Computed values

OH-terminated amorphous SiO₂ (4.1 OH nm⁻²), reaction Ru(chd)(CO)3 → Ru(chd)(CO)2* + CO (Ru(chd)(CO)3 = tricarbonyl(1,3-cyclohexadiene)ruthenium) at a full inhibitor layer of trimethoxy(propyl)silane (bound by Si(nPr)(OMe)3 + H* → SiC5H13O2* + CH4O; 2.8 per nm²), 1.45 nm² of surface per supercell by rev-vdW-DF2//r2SCAN+rVV10 (remark: not checked against measurements; from a constrained structure, not a true saddle; one patch of a glass that a learned potential made; the slab has a lower form) => transition-state energy (relative to the separated reactants) 3.88 eV, activation barrier (from the adsorbed state) 4.41 eV, shift of the transition-state energy by the inhibitor (inhibited less uninhibited surface, each at its best site) 2.89 eV
non-crystalline Si₃N₄ with 4.3 surface NH₂ and 4.3 surface NH per square nanometer, reaction [C5H7O2]* + Ru(dmbd)(CO)3 → [C5H7O2]Ru(dmbd)(CO)2* + CO (Ru(dmbd)(CO)3 = tricarbonyl(2,3-dimethylbutadiene)ruthenium) at a full inhibitor layer of acetylacetone (enol) (bound by Hacac + NH2* → C5H7O2* + NH3; 3.4 per nm²), 1.16 nm² of surface per supercell by HSE06-D3(BJ)//r2SCAN+rVV10 (remark: not checked against measurements; an unconfirmed saddle; its edge-sharing tetrahedra may be unusually reactive; one patch of a glass that a learned potential made; the slab has a lower form) => transition-state energy (relative to the separated reactants) 1.12 eV, activation barrier (from the adsorbed state) 1.73 eV
pristine W(110), reaction [C4H10O3P]* + MoCl5 → Cl* + [C4H10O3P]MoCl4* at a full inhibitor layer of butylphosphonic acid (bound by BuPO3H2 → PC4H10O3* + ½ H2; 5.4 per nm²), less one molecule per cell,, 1.48 nm² of surface per supercell by r2SCAN+rVV10 (remark: not checked against measurements; the reference layer relaxed to a lower form; the top may be a constrained point on the way into the layer) => transition-state energy (relative to the separated reactants) -2.48 eV
bare Ru(0001), reaction Ru(tmm)(CO)3 → C7H5O3Ru* + H* (by C-H scission; Ru(tmm)(CO)3 = tricarbonyl(trimethylenemethane)ruthenium) at a full inhibitor layer of 2,2,6,6-tetramethyl-3,5-heptanedione (enol) (bound by Hthd → C11H19O2* + ½ H2; 1.9 per nm²), 1.57 nm² cell by optB88-vdW//r2SCAN+rVV10 (remark: not checked against measurements; an unconfirmed saddle; the inhibitors move aside, over an unknown barrier; the top may be a constrained point on the way into the layer) => transition-state energy (relative to the separated reactants) 1.75 eV, activation barrier (from the adsorbed state) 2.48 eV, shift of the transition-state energy by the inhibitor (inhibited less uninhibited surface, each at its best site) 4.47 eV